At the r2SCAN level, In3La2Ba in P4/mmm, No. 123 shows an elastic constant C11 of 49.2 GPa, an elastic constant C12 of 35.1 GPa, an elastic constant C13 of 33.6 GPa, an elastic constant C33 of 55.6 GPa, an elastic constant C44 of 29.3 GPa and an elastic constant C66 of 35.8 GPa.
According to r2SCAN, Cu2Pt2Ni3 in C2/m, No. 12 has an elastic constant C11 of 306 GPa, an elastic constant C12 of 165 GPa, an elastic constant C13 of 128 GPa, an elastic constant C22 of 268 GPa, an elastic constant C23 of 167 GPa and an elastic constant C33 of 303 GPa.
At the r2SCAN level, BaPd4Ga6 in P-6m2 shows an elastic constant C11 of 145 GPa, an elastic constant C12 of 74.4 GPa, an elastic constant C13 of 82.1 GPa, an elastic constant C33 of 149 GPa and an elastic constant C44 of 40.4 GPa.
At the r2SCAN+U level, Fe2YO4 in P-1, No. 2 shows an elastic constant C11 of 234 GPa, an elastic constant C12 of 123 GPa, an elastic constant C13 of 124 GPa, an elastic constant C22 of 242 GPa, an elastic constant C23 of 120 GPa and an elastic constant C33 of 211 GPa.
Measurements on SrTiO3 (Pm-3m) find a C11 of 318.1 GPa (cubic, single crystal), a C12 of 102.5 GPa (single crystal, 293 K, ultrasonic) and a C44 of 123.6 GPa (single crystal, 293 K, ultrasonic). At the r2SCAN level, cubic perovskite strontium titanate shows an elastic constant C11 of 353 GPa, an elastic constant C12 of 108 GPa and an elastic constant C44 of 122 GPa.
At the r2SCAN+rVV10 level, IOF3 in P212121 shows an elastic constant C44 of 26.1 GPa, an elastic constant C55 of 12.9 GPa and an elastic constant C66 of 18.4 GPa.
At the r2SCAN+rVV10 level, Y4Sb3Se in Cmmm, No. 65 shows an elastic constant C44 of 31.0 GPa, an elastic constant C55 of 73.8 GPa and an elastic constant C66 of 30.4 GPa.
According to r2SCAN, TiY2S5 in Pnma, No. 62 has an elastic constant C11 of 128 GPa, an elastic constant C12 of 74.6 GPa, an elastic constant C13 of 49.8 GPa, an elastic constant C22 of 180 GPa, an elastic constant C23 of 64.7 GPa and an elastic constant C33 of 150 GPa.
According to r2SCAN, Au2CoLa4 in C2/m, No. 12 has an elastic constant C11 of 47.0 GPa, an elastic constant C12 of 37.0 GPa, an elastic constant C13 of 42.8 GPa, an elastic constant C22 of 75.5 GPa, an elastic constant C23 of 42.5 GPa and an elastic constant C33 of 62.8 GPa.
According to r2SCAN, YAu3Al3 in P21/m has an elastic constant C11 of 129 GPa, an elastic constant C12 of 87.2 GPa, an elastic constant C13 of 84.6 GPa, an elastic constant C22 of 188 GPa, an elastic constant C23 of 73.8 GPa and an elastic constant C33 of 179 GPa.
According to r2SCAN, In3Zr in I4/mmm, No. 139 has an elastic constant C11 of 144 GPa, an elastic constant C12 of 79.4 GPa, an elastic constant C13 of 44.0 GPa, an elastic constant C33 of 149 GPa, an elastic constant C44 of 53.9 GPa and an elastic constant C66 of 86.6 GPa.
According to r2SCAN+U, Ti11SrO20 in P-1, No. 2 has an elastic constant C11 of 206 GPa, an elastic constant C12 of 88.5 GPa, an elastic constant C13 of 122 GPa, an elastic constant C22 of 285 GPa, an elastic constant C23 of 106 GPa and an elastic constant C33 of 255 GPa.
At the r2SCAN level, In4PdRhSr2 in Amm2, No. 38 shows an elastic constant C11 of 94.3 GPa, an elastic constant C12 of 61.3 GPa, an elastic constant C13 of 30.8 GPa, an elastic constant C22 of 105 GPa, an elastic constant C23 of 37.6 GPa and an elastic constant C33 of 61.2 GPa.
According to r2SCAN+U, V2NbO7 in Pa-3, No. 205 has an elastic constant C11 of 148 GPa, an elastic constant C12 of 54.5 GPa and an elastic constant C44 of 27.0 GPa.
At the r2SCAN+rVV10 level, C20H12CuN2O4 in C2/c, No. 15 shows an elastic constant C11 of 58.2 GPa, an elastic constant C12 of 44.5 GPa, an elastic constant C13 of 9.4 GPa, an elastic constant C22 of 37.1 GPa, an elastic constant C23 of 11.4 GPa and an elastic constant C33 of 28.6 GPa.
At the r2SCAN level, Sc6CN2 in C2/m shows an elastic constant C46 of 29.5 GPa.